| formula | space group | system | method | shortest C-Zr interatomic distance [Å] | offset of the carbon atom from the closest occupied zirconium site (perfect-crystal position) [Å] | C displacement from the center of the nearest Zr vacancy [Å] |
|---|---|---|---|---|---|---|
| Zr | P63/mmc | C–vacancy complex, C adjacent to 6 Zr | r²SCAN | 2.24 | 2.22 | 3.9 |